DFT results

Calculations on intermetallic Lu3ScAu4Sn4 (P-43m, no. 215) with HSE06 (remark: doubtful: it includes the strain energy of another functional's geometry) yield an excess enthalpy over a mechanical mixture of F-43m ScAuSn and F-43m LuAuSn of 0.658 meV per atom.

Calculations on the (001) surface of NiAl2 (Immm) (16.0 Å film) with PBE yield an average nearest-neighbor distance of 2.559 angstrom, a z_max − z_min of the slab's atomic positions of 14.80 angstrom and a shortest interatomic contact of 2.539 angstrom.

With PET-OMAD-S+D3(BJ) (machine-learned potential), we obtain for Cu3TaSe3S (R3m) an excess enthalpy over a mechanical mixture of P-43m Cu3TaS4 and P-43m Cu3TaSe4 of -3.387 meV per atom.

With PBE, we obtain for HgSb2O6 (P-31m, no. 162) (remark: doubtful) an ε_s of 14.4.

With rSCAN, we obtain for a Si_Ga center in intermetallic YTi2Ga4 (I4/mmm, no. 139) (25% Si) a DOS within ~0.4 eV of E_F of 0.632 states/eV per atom.

Calculations on a neutral C-on-Si antisite (site 1 of 3) in 6H-SiC (P63mc) (48-atom cell) with PBEsol yield an average outward movement of the atoms coordinating the defect site of -0.193 angstrom and a largest atomic shift in the host crystal of 0.227 angstrom.

Calculations on a neutral V_Mo center in niobium molybdenum selenide (NbMoSe4) (P-6m2, no. 187) (24-atom cell) with PBE+D3(BJ) yield an average outward movement of the atoms coordinating the defect site of -0.067 angstrom and a largest atomic shift in the host crystal of 0.077 angstrom.

Calculations on D03 Mn3Ge with PBE (remark: doubtful) yield a DOS within ~0.4 eV of E_F of 0.745 states/eV per atom, a spin polarization ratio near the Fermi energy of 78.67 % and a largest single-site spin moment (m_max) of 2.508 Bohr magnetons. In the lab, Mn3Ge (D0_19, P63/mmc) shows an ordered moment of 2.4 μB (for Mn, 77 K, composition Mn3.4Ge).

With LDA, we obtain for a 2D sheet of Sn3S2Se4 (Cm, no. 8) (1 layer) (remark: doubtful) an ionization potential (IP) of 6.19 eV.

Calculations on yttrium scandium aluminum oxide (YScAl2O6) (R32, no. 155) with PBE yield a one-third of the trace of the high-frequency dielectric tensor of 4.444, a directionally averaged long-wavelength refractive index of 2.108 and an optical birefringence (extraordinary minus ordinary) of -0.060.

Calculations on a neutral Te vacancy in K2Te (Fm-3m) (24-atom cell, K-rich) with PET-OMat-S (machine-learned potential) yield a defect formation enthalpy ΔH_f of 0.67 eV.

Calculations on a neutral Ga-on-Te antisite in Zr2GaBiTe2 (P-4m2) (24-atom cell) with PBEsol yield a DOS within ~0.4 eV of E_F of 0.341 states/eV per atom.

With PET-OMat-S (machine-learned potential), we obtain for Hf2TaNbWC5 (Cm) a volume of 11.6 Å³/atom.

With MACE-MPA-0 (machine-learned potential), we obtain for a (0001) slab of hexagonal Gd2O3 (11.9 Å film) a surface energy per unit area of 0.79 J/m².

With PBE+D3(BJ), we obtain for a sheet of InSbTe3 (R3m) (3 layers) (remark: doubtful) a DOS within ~0.2 eV of E_F of 0.154 states/eV per atom.

With optB86b-vdW, we obtain for a 2D sheet of BiSbSeTe2 (R3m, no. 160) (3 layers) a theoretical smallest direct gap of 0.300 eV.